Relaxed structures from a DFT study of these cases:
- an O vacancy with added H near the interface of HfO2 on Ge(001)
- an O vacancy near the interface of HfO2 on Ge(001)

They can include metastable forms and reference structures, such as a clean host or a free molecule. Learned potentials proposed many of the starting structures, and made any amorphous part.

A periodic cell (Ge88H5Hf37O85, net moment 1 μB), relaxed in r2SCAN:
215
Lattice="11.3521 0 0 0 11.3521 0 -0.0988 -0.4446 27.7928" pbc="T T T"
Ge 0.29 2.42 0.472
Ge 8.117 5.481 0.514
Ge 5.844 7.906 0.505
Ge 11.073 8.704 0.45
Ge 2.59 0.055 0.589
Ge 5.063 3.174 0.599
Ge 3.263 4.928 0.614
Ge 8.778 11.214 0.684
Ge 9.786 6.974 1.666
Ge 7.045 9.745 1.707
Ge 4.157 1.347 1.912
Ge 1.417 4.058 1.923
Ge 4.148 6.84 1.891
Ge 1.26 9.869 1.946
Ge 6.878 4.036 1.99
Ge 10.05 1.349 2.063
Ge 11.252 5.571 3.137
Ge 2.747 8.383 3.213
Ge 8.452 8.375 3.225
Ge 5.622 11.19 3.17
Ge 8.45 2.714 3.317
Ge 2.735 2.641 3.426
Ge 5.597 5.558 3.409
Ge 11.335 11.224 3.498
Ge 1.324 6.95 4.624
Ge 4.194 9.799 4.641
Ge 7.032 1.229 4.662
Ge 9.869 4.19 4.673
Ge 7.043 7.012 4.726
Ge 9.833 9.769 4.731
Ge 4.17 4.109 4.76
Ge 1.379 1.282 4.889
Ge 5.634 2.684 6.093
Ge 11.273 2.768 6.149
Ge 2.746 5.564 6.087
Ge 8.474 5.603 6.121
Ge 5.615 8.43 6.108
Ge 11.294 8.362 6.086
Ge 8.441 11.221 6.112
Ge 2.84 11.198 6.175
Ge 9.845 1.315 7.529
Ge 7.034 4.149 7.493
Ge 1.368 4.174 7.549
Ge 4.17 6.988 7.492
Ge 1.361 9.77 7.52
Ge 7.045 9.834 7.54
Ge 4.247 1.302 7.565
Ge 9.894 6.997 7.561
Ge 11.299 -0.121 8.896
Ge 2.826 2.77 8.937
Ge 8.454 2.774 8.927
Ge 5.605 5.582 8.897
Ge 2.767 8.365 8.946
Ge 5.675 -0.098 8.96
Ge -0.022 5.597 8.955
Ge 8.496 8.461 8.956
Ge 1.374 1.306 10.266
Ge 9.909 4.18 10.328
Ge 7.032 7.02 10.292
Ge 4.226 9.798 10.285
Ge 7.061 1.363 10.362
Ge 4.207 4.218 10.399
Ge 1.356 6.989 10.431
Ge 9.917 9.868 10.424
Ge 2.833 -0.105 11.626
Ge -0.025 2.717 11.682
Ge 8.514 5.686 11.682
Ge 5.612 8.4 11.734
Ge 8.53 0.032 11.789
Ge 5.651 2.785 11.769
Ge 2.744 5.576 11.873
Ge -0.007 8.441 11.871
Ge 7.013 9.964 13.044
Ge 4.112 1.383 13.079
Ge 7.26 4.122 13.079
Ge 1.305 4.08 13.218
Ge 1.511 9.882 13.18
Ge 9.982 1.381 13.274
Ge 4.177 7.029 13.257
Ge 9.901 7.012 13.282
Ge 5.95 5.732 14.275
Ge 5.484 -0.078 14.402
Ge 10.839 5.101 14.448
Ge 0.491 0.313 14.451
Ge 2.272 2.191 14.496
Ge 9.107 3.327 14.527
Ge 8.26 8.47 14.49
O 6.831 7.318 14.695
Ge 3.193 8.841 14.655
O 4.327 10.167 15.28
H 6.262 0.607 15.544
H 11.292 5.387 15.867
O 5.959 5.311 16.017
O 2.895 2.421 16.105
O 11.266 11.019 16.079
O 8.639 3.11 16.239
O 8.09 8.918 16.244
O 2.599 8.522 16.271
O 3.074 5.649 16.423
H 0.011 0.486 16.691
O 8.528 6.049 16.676
Hf 6.666 7.23 16.816
O -0.019 8.023 17.039
O 5.099 8.274 17.162
Hf 7.492 4.285 17.388
Hf 1.897 6.958 17.431
O 8.098 0.608 17.518
O 4.398 0.702 17.538
O 5.702 3.158 17.477
Hf 4.136 9.988 17.615
O 2.164 10.768 17.585
Hf 4.062 4.561 17.716
O 0.321 1.489 17.783
Hf 2.411 1.438 17.858
O 0.315 5.724 17.874
Hf 0.412 9.758 18.01
Hf 6.279 1.297 18.12
Hf 8.176 9.94 18.122
Hf 9.877 6.829 18.183
O 2.342 3.483 18.297
O 6.197 10.435 18.309
O 5.81 5.773 18.373
Hf 9.751 1.606 18.527
O 7.726 7.823 18.522
O 10.022 10.891 18.515
O 7.964 2.78 18.91
O 8.291 5.332 18.932
O 2.943 5.886 18.941
O 1.857 8.422 18.915
O 10.433 3.518 19.01
O 10.07 8.65 19.139
Hf 0.86 4.37 19.301
O 4.042 9.963 19.632
O 2.767 1.191 19.908
Hf 6.806 6.563 19.92
O 5.793 1.058 20.019
O 4.312 3.813 20
O 0.67 10.477 20.031
O 10.289 6.09 20.072
O 7.97 10.307 20.152
Hf 9.064 4.169 20.435
O 6.01 8.272 20.517
O 10.16 1.291 20.594
Hf 9.906 10.066 20.718
Hf 5.889 10.337 20.708
O 1.136 2.941 20.797
Hf 2.484 9.181 20.762
Hf 3.419 5.494 20.905
Hf 4.376 2.104 21.019
O 1.3 5.489 20.982
Hf 1.012 0.943 21.153
O 7.866 5.579 21.323
O 3.355 7.437 21.358
O 5.382 5.859 21.477
O 10.451 4.326 21.91
Hf 10.896 6.663 21.926
O 9.465 8.425 21.868
O 8.069 3.118 21.957
O 0.807 8.316 21.956
O 4.199 9.637 22.058
O 1.983 10.778 22.149
O 5.338 0.425 22.382
Hf 5.158 7.85 22.422
O 10.803 10.947 22.365
O 8.13 0.355 22.533
O 3.034 1.749 22.492
Hf 0.955 3.956 22.588
O 3.001 4.443 22.592
Hf 9.462 1.73 22.712
O 5.271 3.171 22.661
Hf 6.753 4.552 22.698
O 6.723 9.336 22.7
O 0.323 1.918 23.099
Hf 3.599 -0.125 23.426
O 9.508 6.415 23.412
O 6.742 6.803 23.358
O 0.716 5.83 23.498
Hf 0.603 9.679 23.473
Hf 8.356 8.182 23.643
Hf 6.727 -0.161 23.901
Hf 3.732 3.275 24.068
O 4.553 7.482 24.311
O 2.471 9.668 24.262
O 9.488 3.364 24.386
O 10.34 8.9 24.46
O 1.637 3.623 24.602
O 7.255 4.669 24.608
O 9.622 0.917 24.66
O 4.945 10.454 24.744
O 2.927 1.381 24.934
O 8.021 9.888 24.876
O 6.976 1.559 24.975
O 4.696 4.749 24.963
O 0.397 -0.32 25.113
Hf 0.92 1.642 25.13
Hf 9.241 5.356 25.084
Hf 6.02 6.31 25.284
Hf 1.366 5.683 25.452
O 8.068 7.022 25.483
Hf 3.62 8.789 25.643
Hf 9.791 10.49 25.609
Hf 8.587 2.256 25.823
O 2.167 7.43 25.831
O 10.912 5.673 26.13
O 10.942 2.31 26.618
O 5.226 7.81 26.655
O 8.561 4.093 26.898
O 2.439 4.713 26.855
H 0.318 7.904 26.943
O 8.626 0.43 27.001
H 5.419 2.329 26.981
O 3.271 9.95 27.222
O 1.44 0.855 27.538
O 6.65 6.011 27.577
O 9.869 9.627 27.584

A periodic cell (Ge88H5Hf37O85, charge +1), relaxed in r2SCAN:
215
Lattice="11.3521 0 0 0 11.3521 0 -0.0988 -0.4446 27.7928" pbc="T T T"
Ge 0.282 2.436 0.483
Ge 5.808 7.94 0.527
Ge 11.066 8.741 0.468
Ge 2.602 0.062 0.61
Ge 5.067 3.221 0.64
Ge 3.24 4.979 0.625
Ge 8.091 5.509 0.56
Ge 8.755 11.255 0.721
Ge 9.78 7.003 1.687
Ge 7.038 9.765 1.728
Ge 4.163 1.37 1.928
Ge 1.411 4.073 1.938
Ge 4.139 6.869 1.935
Ge 6.876 4.066 2.049
Ge 1.27 9.887 1.973
Ge 10.048 1.379 2.09
Ge 11.251 5.588 3.156
Ge 8.446 8.396 3.25
Ge 5.624 11.214 3.192
Ge 2.737 8.398 3.264
Ge 2.739 2.663 3.439
Ge 8.451 2.731 3.361
Ge 5.585 5.582 3.456
Ge 11.329 11.241 3.52
Ge 7.033 1.241 4.692
Ge 9.878 4.212 4.706
Ge 1.319 6.958 4.657
Ge 4.205 9.825 4.671
Ge 4.166 4.117 4.795
Ge 7.047 7.03 4.758
Ge 9.831 9.781 4.759
Ge 1.387 1.301 4.9
Ge 5.638 2.69 6.126
Ge 2.739 5.57 6.121
Ge 5.616 8.441 6.142
Ge 11.286 8.362 6.12
Ge 8.432 11.224 6.146
Ge 11.281 2.779 6.173
Ge 8.473 5.614 6.154
Ge 2.841 11.213 6.198
Ge 9.852 1.317 7.54
Ge 7.049 4.146 7.523
Ge 4.171 6.992 7.515
Ge 1.364 9.779 7.532
Ge 4.256 1.305 7.598
Ge 1.366 4.185 7.587
Ge 9.895 6.995 7.602
Ge 7.043 9.836 7.585
Ge 11.293 -0.13 8.913
Ge 5.607 5.575 8.914
Ge 5.663 -0.107 9.014
Ge 2.816 2.758 8.965
Ge 8.483 2.772 8.956
Ge 11.314 5.582 9.015
Ge 2.766 8.377 8.96
Ge 8.495 8.452 8.998
Ge 1.362 1.299 10.286
Ge 7.038 6.998 10.311
Ge 4.202 9.788 10.338
Ge 7.107 1.344 10.373
Ge 9.921 4.144 10.413
Ge 4.214 4.201 10.405
Ge 1.347 7.021 10.442
Ge 9.934 9.858 10.455
Ge 2.753 -0.132 11.668
Ge 5.685 2.765 11.75
Ge 8.494 5.652 11.726
Ge 5.606 8.367 11.743
Ge 8.564 0.01 11.835
Ge -0.005 2.646 11.781
Ge 2.748 5.593 11.844
Ge -0.013 8.44 11.939
Ge 4.176 1.294 13.004
Ge 7.041 9.908 13.029
Ge 7.227 4.098 13.115
Ge 1.256 4.181 13.214
Ge 4.178 6.992 13.252
Ge 9.878 6.99 13.316
Ge 1.459 9.916 13.293
Ge 9.991 1.333 13.395
Ge 5.885 5.665 14.321
Ge 5.532 -0.135 14.382
Ge 2.863 2.759 14.398
Ge 10.776 5.086 14.527
Ge 8.205 8.385 14.499
Ge 9.069 3.292 14.557
Ge 3.179 8.78 14.617
O 6.801 7.224 14.704
Ge 0.256 0.082 14.821
H 1.382 1.284 15.071
O 4.406 10.051 15.206
H 6.276 0.627 15.484
O 3.974 3.136 15.616
H 11.27 5.294 15.946
O 5.913 5.262 16.051
O 3.125 5.632 16.17
O 2.653 8.472 16.237
O 8.052 8.834 16.212
O 8.666 3.055 16.252
O 11.063 10.762 16.333
O 8.551 5.967 16.684
Hf 6.711 7.161 16.868
O 0.211 7.748 16.887
O 5.036 8.039 17.235
Hf 4.185 4.399 17.329
Hf 2.006 6.774 17.362
O 2.269 10.721 17.358
O 4.425 0.73 17.481
O 5.892 3.052 17.466
Hf 7.598 4.23 17.512
Hf 4.244 9.851 17.477
O 8.315 0.539 17.563
O 2.454 3.171 17.818
Hf 0.594 9.553 17.844
O 6.237 10.406 17.753
O 0.411 5.559 17.934
Hf 6.358 1.171 18.062
Hf 9.998 6.802 18.097
Hf 8.292 9.9 18.123
Hf 2.58 1.173 18.167
O 6.018 5.63 18.388
O 10.024 8.866 18.368
O 7.742 7.777 18.548
O 0.521 1.337 18.677
Hf 9.769 1.556 18.701
O 3.047 5.545 18.722
O 2.027 8.242 18.812
O 10.476 3.537 18.931
O 8.016 2.705 18.998
O 8.501 5.277 19.015
Hf 1.05 4.018 19.101
O 9.783 -0.288 19.494
O 4.08 9.877 19.526
O 0.983 10.303 19.779
O 5.803 0.894 19.947
O 4.326 3.626 19.949
Hf 6.927 6.508 19.952
O 10.37 6.68 20.041
O 7.551 10.115 20.027
O 2.937 1.02 20.072
Hf 9.135 4.006 20.502
O 5.973 8.155 20.583
O 1.403 5.26 20.734
Hf 3.476 5.36 20.734
Hf 2.441 9.091 20.682
Hf 0.779 0.772 20.799
O 10.019 1.871 20.821
O 1.214 2.782 20.804
Hf 5.666 10.242 20.762
Hf 4.524 2.048 21.083
O 3.357 7.301 21.25
Hf 9.113 10.328 21.27
O 7.971 5.522 21.366
O 5.432 5.752 21.453
O 10.527 4.531 21.842
Hf 10.839 6.735 21.943
O 0.835 8.343 21.998
O 9.351 8.478 21.983
O 8.072 3.123 22.094
O 4.085 9.537 22.067
O 1.907 10.867 22.083
O 10.778 -0.229 22.211
O 5.34 0.327 22.372
Hf 5.074 7.709 22.388
O 8.163 0.265 22.477
Hf 1.042 3.97 22.484
O 3.08 4.422 22.521
O 3.203 1.784 22.59
O 5.37 3.158 22.687
Hf 6.779 4.586 22.747
Hf 9.507 1.862 22.848
O 6.713 9.304 22.75
O 0.224 2.1 23.253
Hf 3.521 -0.102 23.394
O 0.81 5.861 23.405
O 6.691 6.754 23.403
Hf 0.571 9.805 23.384
O 9.499 6.44 23.505
Hf 8.28 8.143 23.777
Hf 6.654 -0.23 23.96
Hf 3.766 3.258 24.047
O 4.517 7.497 24.333
O 2.376 9.748 24.286
O 10.302 9.014 24.425
O 9.416 3.364 24.458
O 1.733 3.687 24.573
O 9.39 0.896 24.686
O 7.228 4.657 24.703
O 4.896 10.453 24.729
O 0.302 -0.183 25.048
O 2.932 1.383 24.974
O 6.821 1.551 24.966
O 4.674 4.768 24.997
O 7.954 9.875 24.974
Hf 0.959 1.745 25.149
Hf 9.217 5.354 25.153
Hf 5.952 6.292 25.334
Hf 1.389 5.709 25.38
O 8.032 7.016 25.562
Hf 3.568 8.813 25.623
Hf 9.771 10.531 25.636
Hf 8.405 2.269 25.843
O 2.126 7.472 25.825
O 10.942 5.669 26.087
O 10.958 2.339 26.637
O 5.163 7.817 26.685
O 2.421 4.792 26.88
H 0.29 7.932 26.949
H 5.463 2.373 27.034
O 8.539 4.093 26.971
O 8.551 0.486 27.058
O 3.272 9.958 27.24
O 1.429 0.848 27.593
O 6.607 6.025 27.636
O 9.867 9.685 27.622

A periodic cell (Ge88H5Hf37O85, net moment 1 μB), relaxed in r2SCAN:
215
Lattice="11.3521 0 0 0 11.3521 0 -0.0988 -0.4446 27.7928" pbc="T T T"
Ge 11.078 8.843 0.398
Ge 0.399 2.491 0.482
Ge 8.188 5.54 0.515
Ge 5.883 7.974 0.493
Ge 2.705 0.073 0.589
Ge 5.148 3.262 0.65
Ge 8.748 0.029 0.651
Ge 3.335 5.032 0.674
Ge 9.851 7.06 1.644
Ge 7.095 9.826 1.7
Ge 4.236 1.404 1.929
Ge 1.313 9.929 1.934
Ge 10.104 1.434 2.041
Ge 1.498 4.116 1.962
Ge 6.962 4.125 2.038
Ge 4.234 6.922 1.954
Ge 11.312 5.642 3.143
Ge 2.784 8.442 3.249
Ge 8.506 8.444 3.221
Ge 5.688 11.248 3.198
Ge 8.521 2.775 3.35
Ge 2.816 2.7 3.452
Ge 5.663 5.619 3.466
Ge 0.02 11.286 3.483
Ge 7.099 1.284 4.691
Ge 9.936 4.26 4.698
Ge 1.375 7.002 4.658
Ge 7.113 7.079 4.749
Ge 9.885 9.824 4.747
Ge 4.247 9.867 4.666
Ge 4.234 4.162 4.816
Ge 1.432 1.337 4.879
Ge 5.7 2.723 6.147
Ge 2.782 5.612 6.146
Ge -0.017 8.405 6.127
Ge 5.655 8.468 6.136
Ge 2.877 -0.098 6.196
Ge 8.486 -0.091 6.159
Ge -0.016 2.818 6.168
Ge 8.526 5.655 6.155
Ge 9.917 1.36 7.546
Ge 7.107 4.191 7.536
Ge 4.214 7.041 7.541
Ge 1.407 9.828 7.541
Ge 4.29 1.339 7.602
Ge 1.399 4.215 7.608
Ge 9.942 7.027 7.607
Ge 7.075 9.859 7.578
Ge 5.635 5.594 8.941
Ge -0.012 -0.091 8.955
Ge 5.68 -0.098 9.022
Ge 2.856 2.789 8.997
Ge 8.552 2.816 8.978
Ge 2.799 8.442 9
Ge 8.526 8.478 9.008
Ge -0.021 5.606 9.055
Ge 1.407 1.335 10.336
Ge 7.158 1.349 10.319
Ge 7.07 7.022 10.317
Ge 4.246 4.223 10.444
Ge 1.375 7.06 10.443
Ge 4.215 9.85 10.417
Ge 9.949 4.178 10.495
Ge 9.959 9.88 10.469
Ge 5.753 2.722 11.735
Ge 2.781 -0.043 11.821
Ge 8.582 0.052 11.841
Ge 8.463 5.684 11.813
Ge 5.664 8.403 11.779
Ge 0.076 2.691 11.876
Ge 2.781 5.677 11.875
Ge -0.006 8.45 11.968
Ge 7.063 9.963 13.046
Ge 4.209 1.441 13.141
Ge 7.144 4.143 13.161
Ge 1.409 4.191 13.301
Ge 4.342 6.982 13.294
Ge 10.008 1.341 13.403
Ge 9.866 7.019 13.361
Ge 1.43 9.925 13.35
Ge 5.504 -0.143 14.432
Ge 5.222 4.981 14.406
Ge 10.818 5.083 14.51
Ge 8.11 8.368 14.523
Ge 3.367 3.278 14.559
Ge 9.04 3.314 14.556
Ge 3.202 8.737 14.61
O 6.711 7.287 14.655
Ge 0.157 0.03 14.934
O 4.367 10.035 15.216
H 1.17 1.134 15.389
H 6.314 0.49 15.58
H 11.229 5.315 15.953
O 5.822 5.133 16.072
O 3.317 2.717 16.219
O 2.611 8.414 16.206
O 8.032 8.828 16.244
O 8.634 3.006 16.255
O 3.033 5.545 16.401
O 10.784 10.709 16.369
O 8.443 5.903 16.64
Hf 6.575 7.08 16.708
O 0.044 7.878 17.007
O 4.973 8.045 17.183
O 4.344 0.509 17.387
Hf 1.85 6.874 17.423
O 2.065 10.673 17.446
O 8.105 0.464 17.501
O 5.725 2.974 17.513
Hf 7.448 4.158 17.453
Hf 4.017 9.773 17.547
Hf 3.988 4.356 17.681
Hf 2.476 1.301 17.831
O 0.271 5.612 17.9
Hf 6.232 1.071 17.989
Hf 0.254 9.685 18.032
Hf 9.822 6.684 18.144
Hf 8.176 9.772 18.138
O 2.203 3.316 18.24
O 6.108 10.256 18.205
O 5.797 5.558 18.392
Hf 9.73 1.505 18.531
O 7.586 7.678 18.459
O 0.494 1.178 18.575
O 9.862 8.574 18.801
O 8.318 5.23 18.931
O 2.806 5.681 18.937
O 1.911 8.327 18.858
O 9.853 10.857 18.913
O 8.01 2.679 18.951
O 10.444 3.442 18.964
Hf 0.861 4.284 19.334
O 3.937 9.889 19.563
O 2.898 1.108 19.808
O 5.765 0.958 19.887
O 4.263 3.743 19.917
Hf 6.769 6.448 19.875
O 0.663 10.207 20.03
O 10.255 6.089 20.144
O 7.725 10.139 20.135
Hf 9.05 4.019 20.441
O 5.936 8.153 20.497
O 10.063 1.372 20.623
Hf 5.727 10.228 20.563
Hf 0.959 0.837 20.697
Hf 2.422 9.099 20.743
O 1.234 2.856 20.852
Hf 3.402 5.425 20.889
Hf 4.465 2.074 20.959
O 1.243 5.44 21.046
Hf 9.518 10.389 20.993
O 7.846 5.454 21.294
O 3.335 7.351 21.351
O 5.365 5.778 21.485
O 10.441 3.935 21.909
Hf 10.963 6.725 21.926
O 9.521 8.556 21.9
O 8.047 3.019 22.025
O 4.175 9.553 22.033
O 2.013 10.839 22.009
O 0.878 8.309 22.117
O 5.424 0.329 22.237
O 10.909 -0.153 22.35
O 8.351 0.148 22.362
Hf 5.165 7.757 22.397
O 3.22 1.753 22.509
O 5.343 3.164 22.555
Hf 1.006 3.884 22.642
O 3.035 4.401 22.585
Hf 9.651 1.854 22.741
Hf 6.789 4.52 22.737
O 6.748 9.212 22.725
Hf 3.642 -0.125 23.309
O 9.517 6.422 23.349
O 0.335 2.042 23.394
O 6.76 6.693 23.38
Hf 0.603 9.855 23.445
O 0.618 5.719 23.535
Hf 8.373 8.188 23.649
Hf 6.794 -0.202 23.75
Hf 3.85 3.213 24.026
O 4.591 7.48 24.326
O 2.436 9.854 24.303
O 9.522 3.395 24.412
O 10.325 9.047 24.43
O 9.29 0.967 24.61
O 5.001 10.419 24.628
O 1.845 3.682 24.689
O 7.355 4.548 24.708
O 6.716 1.606 24.76
O 3.099 1.39 24.945
O 4.828 4.724 24.906
O 7.97 9.875 24.897
O 0.293 -0.159 25.131
Hf 9.355 5.378 25.064
Hf 1.121 1.709 25.244
Hf 6.062 6.294 25.298
Hf 1.429 5.727 25.45
O 8.124 6.994 25.472
Hf 8.255 2.421 25.639
Hf 3.671 8.86 25.561
Hf 9.718 10.619 25.582
O 2.172 7.522 25.697
O 10.978 5.74 26.17
O 11.156 2.458 26.649
O 5.232 7.816 26.651
O 8.613 4.117 26.939
O 2.543 4.954 26.942
H 0.3 8.058 26.871
O 8.503 0.594 26.983
H 5.528 2.424 27.032
O 3.381 9.954 27.234
O 1.562 0.896 27.58
O 6.697 6.064 27.614
O 9.857 9.781 27.58

A periodic cell (Ge88H5Hf37O85, charge +1), relaxed in r2SCAN:
215
Lattice="11.3521 0 0 0 11.3521 0 -0.0988 -0.4446 27.7928" pbc="T T T"
Ge 0.218 2.437 0.495
Ge 5.76 7.941 0.547
Ge 11.024 8.719 0.461
Ge 2.56 0.089 0.594
Ge 5.009 3.207 0.627
Ge 3.204 4.983 0.645
Ge 8.041 5.521 0.577
Ge 8.721 11.23 0.715
Ge 9.733 6.995 1.697
Ge 6.996 9.752 1.731
Ge 4.116 1.363 1.934
Ge 1.359 4.065 1.93
Ge 1.238 9.872 1.941
Ge 6.824 4.043 2.031
Ge 4.107 6.849 1.956
Ge 10.003 1.345 2.095
Ge 11.191 5.559 3.153
Ge 5.566 11.185 3.186
Ge 8.393 2.699 3.348
Ge 2.684 8.374 3.256
Ge 8.39 8.37 3.254
Ge 2.669 2.636 3.433
Ge 5.54 5.542 3.462
Ge 11.287 11.196 3.506
Ge 1.263 6.922 4.643
Ge 6.977 1.203 4.679
Ge 9.822 4.168 4.696
Ge 9.786 9.742 4.748
Ge 4.153 9.785 4.664
Ge 4.101 4.077 4.782
Ge 7 6.988 4.758
Ge 1.329 1.253 4.894
Ge 5.559 2.634 6.104
Ge 2.674 5.522 6.108
Ge 8.413 5.556 6.147
Ge 11.221 8.307 6.105
Ge 5.553 8.386 6.134
Ge 8.377 11.175 6.126
Ge 11.21 2.717 6.164
Ge 2.775 11.154 6.19
Ge 9.78 1.256 7.538
Ge 6.965 4.084 7.491
Ge 4.111 6.928 7.505
Ge 1.302 9.703 7.518
Ge 4.187 1.243 7.582
Ge 1.304 4.117 7.564
Ge 9.84 6.932 7.589
Ge 6.995 9.777 7.561
Ge 8.363 2.696 8.927
Ge 5.536 5.496 8.902
Ge 11.231 11.145 8.89
Ge 2.746 2.688 8.951
Ge 11.246 5.498 8.989
Ge 2.686 8.28 8.95
Ge 8.427 8.377 8.98
Ge 5.603 11.176 8.98
Ge 1.287 1.222 10.262
Ge 9.802 4.072 10.347
Ge 6.978 6.908 10.296
Ge 4.146 9.704 10.282
Ge 6.993 1.279 10.377
Ge 4.147 4.121 10.403
Ge 1.299 6.884 10.437
Ge 9.875 9.772 10.428
Ge 2.746 11.16 11.608
Ge 11.193 2.57 11.689
Ge 8.432 5.57 11.727
Ge 5.525 8.265 11.702
Ge 8.482 -0.066 11.781
Ge 5.578 2.691 11.797
Ge 2.651 5.42 11.879
Ge 11.27 8.3 11.883
Ge 6.976 9.807 12.958
Ge 4.038 1.255 13.091
Ge 7.201 3.991 13.133
Ge 1.416 9.799 13.144
Ge 1.116 3.986 13.199
Ge 4.117 6.874 13.228
Ge 9.884 1.246 13.349
Ge 9.92 6.796 13.32
Ge 5.478 -0.228 14.32
Ge 2.005 1.958 14.291
Ge 5.867 5.59 14.322
Ge 8.218 8.284 14.377
Ge 3.135 8.723 14.536
Ge 0.31 0.047 14.598
Ge 9.135 3.284 14.551
O 6.795 7.153 14.68
Ge 10.911 5.058 14.81
O 4.378 9.95 15.196
H 6.275 0.506 15.414
O 2.368 2.331 16.043
O 5.95 5.247 16.091
O 2.544 8.357 16.144
O 8.063 8.782 16.122
O 8.634 3.012 16.247
H 2.429 3.293 16.197
O -0.056 10.714 16.19
O 3.2 5.299 16.356
O 8.586 5.975 16.707
Hf 6.744 7.131 16.809
H 0.312 5.01 16.977
O 0.26 7.583 17.081
O 5.056 8.011 17.2
O 2.402 10.712 17.314
O 4.54 0.748 17.429
O 5.917 3.062 17.445
Hf 2.204 6.736 17.383
Hf 7.695 4.243 17.506
Hf 4.314 9.852 17.466
O 8.456 0.507 17.648
Hf 4.416 4.521 17.743
Hf 0.732 9.512 17.712
O 6.295 10.418 17.665
O 0.683 5.299 17.847
Hf 8.265 9.858 17.944
Hf 2.691 1.235 18.006
Hf 6.456 1.198 18.036
O 2.74 3.317 18.216
Hf 9.931 6.954 18.152
O 10.082 9.051 18.282
O 6.147 5.655 18.413
O 7.848 7.794 18.517
O 0.611 1.558 18.648
Hf 9.801 1.616 18.772
O 3.453 5.949 18.831
O 2.195 8.278 18.761
O 10.422 3.593 18.89
O 8.01 2.72 18.988
O 8.564 5.337 19.054
Hf 1.034 3.711 19.242
O 4.207 9.922 19.516
O 1.14 10.317 19.627
O 10.164 -0.1 19.755
O 5.892 0.938 19.905
O 3.075 1.143 19.949
O 7.704 10.219 19.923
O 4.559 3.79 19.987
Hf 6.997 6.566 19.993
O 10.533 6.795 19.998
Hf 9.147 4.056 20.551
O 1.532 5.107 20.622
O 6.068 8.232 20.563
Hf 2.544 9.14 20.641
Hf 0.717 0.646 20.71
Hf 3.535 5.443 20.8
Hf 5.794 10.315 20.757
O 9.971 2.046 20.867
Hf 4.581 2.096 21.035
O 1.184 2.636 20.972
Hf 9.157 10.374 21.288
O 8.038 5.618 21.413
O 3.379 7.365 21.355
O 5.503 5.865 21.479
O 10.606 4.636 21.776
Hf 10.849 6.818 21.97
O 0.854 8.41 21.977
O 9.38 8.501 21.976
O 4.167 9.627 22.027
O 1.946 10.89 22.001
O 8.082 3.215 22.142
O 10.813 -0.158 22.277
O 5.416 0.412 22.335
O 8.193 0.329 22.448
Hf 5.146 7.811 22.403
Hf 1.077 3.988 22.529
O 3.1 4.45 22.549
O 3.285 1.831 22.566
O 5.405 3.237 22.694
O 6.785 9.397 22.695
Hf 6.797 4.665 22.78
Hf 9.52 1.933 22.896
Hf 3.576 -0.042 23.342
O 0.183 2.219 23.402
O 0.85 5.913 23.36
O 6.733 6.851 23.431
Hf 0.617 9.856 23.388
O 9.538 6.479 23.545
Hf 8.322 8.184 23.8
Hf 6.708 -0.145 23.964
Hf 3.818 3.29 24.059
O 2.425 9.837 24.249
O 4.555 7.578 24.322
O 10.342 9.06 24.414
O 9.373 3.41 24.489
O 1.788 3.739 24.605
O 9.356 0.908 24.687
O 7.219 4.749 24.724
O 4.945 10.519 24.684
O 2.974 1.425 24.951
O 6.827 1.617 24.991
O 4.676 4.844 24.996
O 7.976 9.91 24.963
O 0.321 -0.133 25.06
Hf 1.003 1.782 25.218
Hf 9.216 5.397 25.201
Hf 1.43 5.763 25.368
Hf 5.956 6.358 25.359
O 8.062 7.079 25.595
Hf 3.582 8.88 25.61
Hf 9.796 10.565 25.644
O 2.125 7.558 25.756
Hf 8.431 2.288 25.892
O 10.979 5.683 26.058
O 10.888 2.341 26.642
O 5.127 7.856 26.704
O 2.42 4.909 26.904
H 0.22 7.899 26.934
H 5.386 2.356 27.016
O 8.53 4.127 26.983
O 8.541 0.48 27.058
O 3.249 10.033 27.197
O 1.407 0.902 27.564
O 6.572 6.044 27.619
O 9.843 9.677 27.608
